First-principles data

Sr2K2NiO2S2 (I4/mmm) / DFT-PBEsol / bulk modulus: 59 GPa
MgTi2Cr intermetallic (P4/mmm) / DFT-PBEsol / bulk modulus: 90 GPa
In3GaSeS3 (Pm) / PET-OMat-S (machine-learned potential) / bulk modulus: 14 GPa
rubidium silver antimonide (Rb3Ag3Sb2) (R-3m) / DFT-PBEsol / bulk modulus: 20 GPa
TiInSeS (R3m) / MACE-MPA-0 (machine-learned potential) / bulk modulus: 37 GPa
magnesium mercury zinc selenide (MgHgZnSe3) (Cm) / PET-OMAD-S (machine-learned potential) / bulk modulus: 52 GPa
ScTiCuGa intermetallic (P4mm) / DFT-PBEsol / bulk modulus: 110 GPa
AgAlGeSe4 (I-4) / MACE-MPA-0 (machine-learned potential) / bulk modulus: 31 GPa
AgHfPd2 intermetallic (P4/mmm) / MACE-MPA-0 (machine-learned potential) / bulk modulus: 143 GPa
magnesium palladium oxide (Mg2PdO4) (Cmmm) / DFT-PBEsol / bulk modulus: 116 GPa
ordered Hf0.25Ti0.75Sn2 (P422) / DFT-PBEsol / bulk modulus: 66 GPa
In5AlN3P3 (P3m1) / DFT-PBEsol / bulk modulus: 92 GPa
MgNi2Ga intermetallic (P4/mmm) / DFT-PBEsol / bulk modulus: 121 GPa
strontium yttrium oxide (SrY2O4) (Fd-3m) / DFT-PBEsol / bulk modulus: 117 GPa
NbNi6Ga intermetallic (P-6m2) / DFT-PBEsol / bulk modulus: 221 GPa
manganese nickel tin nitride (Mn5NiSn2N2) (I4/mmm) / SevenNet-l3i5 (machine-learned potential) / bulk modulus: 196 GPa
Cs2SiCl6 (Fm-3m) / PET-MAD-S 1.6 (machine-learned potential) / bulk modulus: 12 GPa
PbSn3Se2S2 (Cmmm) / SOGGA11 / bulk modulus: 65 GPa
Mg2Si2AsP3 (C2) / DFT-PBEsol / bulk modulus: 72 GPa
barium platinum tin silicide (BaPtSn2Si) (I4mm) / DFT-PBEsol / bulk modulus: 77 GPa
cadmium gallium nitride (Cd6Ga2N) (Fm-3m) / DFT-PBEsol / bulk modulus: 67 GPa
TiMnCoSn intermetallic (F-43m) / DFT-PBEsol / bulk modulus: 198 GPa
AgBS2 (I-42d) / SevenNet-l3i5 (machine-learned potential) / bulk modulus: 88 GPa
HfNbAg (P4/nmm) / DFT-PBEsol / bulk modulus: 146 GPa